the Wulff shape of rutile (P42/mnm) TiO2 (with water at a chemical potential of -1.5 eV from a free molecule's energy at 0 K, built from the faces (001), (100), (101), (110)) was studied in r2SCAN+rVV10 (remark: not checked against measurements), where its area share of the (110) faces equals 62 %, its area share of the (101) faces equals 32 %, its area share of the (100) faces equals 6 % and its area share of the (001) faces equals 1 %.